Nb$_{3}$B$_{2}$ (P4/mbm, no. 127)
functional: r2SCAN
crystal density: 7.86 g/cm3
formation energy ΔE$_{cp}$ relative to the most competing phases: -32 meV atom⁻¹
cohesive energy per atom: 7.05 eV/atom
density of states at the Fermi level: 0.27 per eV per atom
observed: density = 8 g/cm³ (X-ray)

Cr$_{3}$Sr$_{2}$As$_{2}$O$_{2}$ (I4/mmm, no. 139)
functional: r2SCAN+rVV10
crystal density: 5.67 g/cm3
formation energy ΔE$_{cp}$ relative to the most competing phases: -32 meV atom⁻¹
cohesive energy per atom: 4.58 eV/atom
density of states at the Fermi level: 0.36 per eV per atom